When C18H20Ag2N4O6S2 [P-1] is calculated with r²SCAN+rVV10, the V_zz(Ag) is 17.1 ×10²¹ V/m², the asymmetry parameter η of the Ag EFG tensor is 0.86, the V_zz(S) is 2.26 ×10²¹ V/m², the asymmetry parameter η of the S EFG tensor is 0.33, the S quadrupolar coupling magnitude is 3.79 MHz and the highest-frequency S NQR line is 1.93 MHz.
When Zr3Zn3C [Fd-3m] is calculated with r2SCAN, the V_zz(Zr) is -12.8 ×10²¹ V/m², the asymmetry parameter η of the Zr EFG tensor is 0.17, the Zr quadrupolar coupling magnitude is 54.6 MHz, the highest-frequency Zr NQR line is 16.3 MHz, the V_zz(C) is -0.28 ×10²¹ V/m² and the asymmetry parameter η of the C EFG tensor is 0.00.